Computed values

InGaZnO$_4$ with an amorphous structure, Ga atom (bonded to 4 O; 3.70 Å from the defect) at interstitial H (charge -1; as H on metal; nearest metals In at 1.9 Å, In at 1.9 Å, Ga at 2.8 Å, Ga at 2.8 Å and Zn at 3.2 Å) by r2SCAN (remark: such values missed their lab check; a learned potential made the glass; usually not the lowest form at this charge; includes a lasting rearrangement of the glass) → quadrupole coupling C_Q of ⁷¹Ga 10.4 MHz, field-gradient asymmetry η 0.55